Calculated properties

hybrid DFT (HSE06) gives mullite-type Bi2Ga4O9 (100) (terminated by Bi over GaO, from the bulk band edges) an ionisation energy of 5.99 eV. hybrid DFT (HSE06) gives As4 Ga2 Mg1 Sn1 (110) (I-42m) (terminated by a half layer of Ga2As2 over MgSnAs2, from the bulk band edges) an ionisation energy of 5.07 eV. hybrid DFT (HSE06) gives Be1 Hg1 S2 (102) (I-42d) (terminated by S over Hg2Be2S2, from the bulk band edges) an ionisation energy of 6.62 eV. hybrid DFT (HSE06) gives the (001) surface of ZnScRhO4 (Imma) (ending in half a plane of Rh2O4 over Zn, from the bulk band edges) an ionisation energy of 6.90 eV.